Calculated properties

[r2SCAN with spin–orbit coupling] KSnCl2F in P21/m, #11: bandgap (r2SCAN, SOC included) = 3.44 eV
[DFT (r2SCAN)] NaBaEuSi3O9 in P212121, #19: energy above the convex hull = 0.0 meV per atom, cohesive energy Ec = 6.07 eV/atom, ρ = 4.42 g/cm^3
[DFT (r2SCAN)] SrCaNi2As2 in P-3m1, #164 (remark: metallic, and in good metals electrons carry most of the heat): Pugh's ratio B/G = 1.92, longitudinal elastic wave velocity (vl) = 4.97 km s⁻¹, vt = 2.75 km s⁻¹, average sound speed v_avg = 3.07 km s⁻¹, Debye temp. = 334 K, minimum lattice contribution to the thermal conductivity = 0.78 W m-1 K-1
[r2SCAN+U+rVV10] Ag3MoBr2Cl6 in C2/m, #12: Bader volume averaged over Ag sites = 18.1 Å3, Bader volume averaged over Mo sites = 13.6 Å3, Bader volume averaged over Br sites = 31.2 Å3, Bader volume averaged over Cl sites = 26.5 Å3
[DFT (r2SCAN)] Mg5Au4Ge in P4/mmm, #123: interband contribution to ε2 at 3 eV = 2.9, interband contribution to ε2 at 5 eV = 3.0
[DFT (r2SCAN)] Y3S2 in R-3c, #167: E_form = -1.8 eV/atom
[r2SCAN+U+rVV10] KPbVBr6 in P-31c, #163: principal EFG component Vzz at the V site = 6.99 ×10²¹ V/m², EFG asymmetry parameter η at the V site = 0.00, absolute value of the nuclear quadrupole coupling constant of vanadium = 8.79 MHz, frequency of the uppermost V NQR line = 1.88 MHz, principal EFG component Vzz at the Br site = -17.2 ×10²¹ V/m², EFG asymmetry parameter η at the Br site = 0.87
[DFT (r2SCAN)] Y2Rh5AlB2 in P4/mbm, #127: nearest-neighbour bond length d(Rh–B) = 2.23 Å, nearest-neighbour bond length d(Rh–Al) = 2.69 Å, nearest-neighbour bond length d(Y–B) = 2.71 Å
[DFT (r2SCAN)] Y3PdAgAuIn3 in P-6, #174: E_form = -0.8 eV/atom
[DFT (r2SCAN)] BaEuZr2O6 in P4/mmm, #123: net magnetic moment μ = 0.7 μB/atom
[DFT (r2SCAN)] BaMgGa in P-62m, #189: free-carrier plasma frequency = 1.45 eV, root-mean-square Fermi velocity = 2.49 ×10⁵ m/s, product of electrical resistivity ρ and carrier mean free path λ = 68.3 ×10⁻¹⁶ Ω m², smallest principal plasma frequency = 1.36 eV, highest plasma frequency ωp in any direction = 1.62 eV, ρλ product along the best axis = 52.6 ×10⁻¹⁶ Ω m²
[DFT (r2SCAN)] Hf2Zn in I4/mcm, #140: electron population outside the atomic regions per formula unit = 0.11